compound & space group & case & method & result \\
\hline
hexagonal Ti₅As₃ & P6₃/mcm, hexagonal & neutral V_Ti (5-fold site), Ti-rich case, periodic cell with 32 atoms & r²SCAN & formation energy 1.3 eV \\
tetragonal GdCoC & P4₂/mmc, tetragonal & - & GGA-PBEsol & lattice constant a 3.584 Å; lattice constant c 6.973 Å \\
Ta10Ge5Si & F222 & V substituting for Ta (4-fold site), 1 in 20 & GGA-PBEsol & substitution energy -0.2 eV \\
TeSe₂ & - & S_Se in a sheet, 1/24 substitution & HISS & electron affinity 3.6 eV \\